Simulation summary

| Formula | Symmetry | Theory | Density [g/cm³] | E_hull (compound itself excluded from the hull) [meV/atom] | E_coh per atom [eV/atom] | Total density of states (TDOS) at E_F [per eV per atom] |
|---|---|---|---|---|---|---|
| Ni3Zn2B | Immm | DFT-r2SCAN | 8.32 | 108 | 4.01 | 0.49 |